{"formula": "rhombohedral Cd1 K2 O6 Se2", "sg": "R3̄m", "xc": "r2SCAN meta-GGA", "elastic constant (C11) [GPa]": 108, "elastic constant (C12) [GPa]": 43.6, "elastic constant (C13) [GPa]": 24.6, "elastic constant (C33) [GPa]": 70.9, "elastic constant (C44) [GPa]": 13.5, "elastic constant (C14) [GPa]": -1.0}
{"formula": "triclinic C₁₄H₁₂F₂N₄S₂", "sg": "P1̄", "xc": "r2SCAN+rVV10", "distance to the next valence band [eV]": 0.00}